Calculated properties

[TM] NiAs-type titanium(II) selenide, Mo_Ti center, 1 out of 18: density of states within about 0.4 eV of the Fermi level = 0.689 states/eV per atom
[HSE] Ti3Co in Cmcm, neutral O_i center, 24-atom simulation cell: density of states within about 0.4 eV of the Fermi level = 0.694 states/eV per atom
[HSE] Sc3Ni4Ge4 in Immm, neutral Ni_Ge center (9-fold site), 33-atom simulation cell (remark: doubtful: the average over energy may be far from the value at the Fermi level itself, and can even change the other way): density of states within about 0.4 eV of the Fermi level = 0.366 states/eV per atom
[r²SCAN] Mg4IrRhSn2 in P-6m2, Ni_Rh center, 1 out of 4: density of states within about 0.4 eV of the Fermi level = 0.315 states/eV per atom
[vdW-DF2] MoVS3Se in Pmm2, neutral v_S center (site 2 of 3), 24-atom simulation cell: density of states within about 0.4 eV of the Fermi level = 0.490 states/eV per atom
[LDA] purple plague (gold dialuminide) in Fm-3m, Sn_Al center, 1 out of 16: density of states within about 0.4 eV of the Fermi level = 0.273 states/eV per atom
[SCAN] Al4Ti2C5 in R-3m, neutral Ti vacancy, 33-atom cell: density of states within about 0.4 eV of the Fermi level = 0.315 states/eV per atom
[GGA-PBEsol] tau-manganese aluminum in P4/mmm: density of states within about 0.4 eV of the Fermi level = 0.593 states/eV per atom, spin polarisation near the Fermi level = -39.56 %, largest spin moment on one atom = 2.289 μB [lab value: MnAl (τ, P4/mmm): ordered moment = 1.94 μB (for Mn)]
[r²SCAN+SOC] Ra2CuPoO6 in Fm-3m, Br substituting for Po, 1 in 4: density of states within about 0.4 eV of the Fermi level = 0.266 states/eV per atom
[HSE] NaCl-type ytterbium(III) phosphide: density of states within about 0.4 eV of the Fermi level = 1.002 states/eV per atom
[LDA] V3Ir4Al8 in Pm-3m, neutral Al_i center, 30-atom simulation cell: density of states within about 0.4 eV of the Fermi level = 0.580 states/eV per atom, spin polarisation near the Fermi level = 46.09 %, net spin moment of the cell = 13.66 μB, largest spin moment on one atom = 1.849 μB
[r²SCAN+D3(BJ)-ATM] Ti3InO in Cmcm: density of states within about 0.4 eV of the Fermi level = 0.592 states/eV per atom
[r²SCAN] CuSnSb in P3m1, neutral Sb vacancy, 27-atom cell: density of states within about 0.4 eV of the Fermi level = 0.377 states/eV per atom
[r²SCAN] Y2In5Sn in Pbam: density of states within about 0.4 eV of the Fermi level = 0.404 states/eV per atom
[GGA-PBEsol] Hf3WAl8 in R3m, Sn_Al center (site 2 of 4), 1 out of 32: density of states within about 0.4 eV of the Fermi level = 0.506 states/eV per atom
[HSE12] GeSi7 in R-3m, N_Ge center, +0.8% (0001) biaxial strain ({111} of the parent cubic lattice), 1 out of 4 replaced: density of states within about 0.4 eV of the Fermi level = 0.329 states/eV per atom